Simulation summary

crystal	symmetry	case	method	remark	E_surf [J/m^2]
(110)-oriented SnTe3 surface	P4/nmm	thickness t = 9.3 Å	DFT (PBEsol)	-	0.24
(100)-oriented Co2Y2Zr surface	Immm	thickness t = 7.5 Å	optPBE-vdW	doubtful: it includes the strain energy of another functional's geometry	1.48
(110)-oriented half-Heusler MnNiSb surface	-	thickness t = 10.3 Å	DFT (LDA)	-	1.72
(110)-oriented Ta8Ti surface	I4/mmm	thickness t = 13.9 Å	DFT (r2SCAN)	-	2.54
(11-20)-oriented GeLa2Ni3 surface	P-6m2	thickness t = 6.1 Å	PET-OMat-S (machine-learned potential)	-	1.21
(101)-oriented AgAl4 surface	I4/mmm	thickness t = 8.5 Å	SevenNet-0 (machine-learned potential)	-	0.63
(10-11)-oriented Br3InSn surface	R-3	thickness t = 12.8 Å	MACE-MPA-0 (machine-learned potential)	-	0.11
(100)-oriented ordered Ta0.75Nb0.25N surface	Imm2	thickness t = 4.4 Å	DFT (r2SCAN)	doubtful: it includes the strain energy of another functional's geometry	3.43
(100)-oriented CuMg4Rh3 surface	I4/mmm	thickness t = 8.7 Å	DFT (r2SCAN)	-	1.53
RaS2	C2/c	(010) surface, 7.2 Å film	HSE12s	doubtful: it includes the strain energy of another functional's geometry	0.62
(001)-oriented BiIn4 surface	C2/m	thickness t = 16.5 Å	HSE12s	doubtful: it includes the strain energy of another functional's geometry	0.37
(100)-oriented Ge3LaRu surface	I4mm	thickness t = 6.6 Å	SG4	doubtful: it includes the strain energy of another functional's geometry	1.34
(010)-oriented Ru6Si5Ti surface	Cmmm	thickness t = 6.2 Å	hybrid DFT (HSE06)	doubtful: it includes the strain energy of another functional's geometry	2.00
(100)-oriented ordered In0.4Al0.6N surface	C2	thickness t = 14.6 Å	AM05	doubtful: it includes the strain energy of another functional's geometry	2.72
PuCu2Si2	I4/mmm	(100) surface, 3.9 Å film	DFT (r2SCAN)	not the ground state	1.64
(11-20)-oriented HfPo surface	P6_3/mmc	thickness t = 5.6 Å	DFT (PBEsol)	-	0.82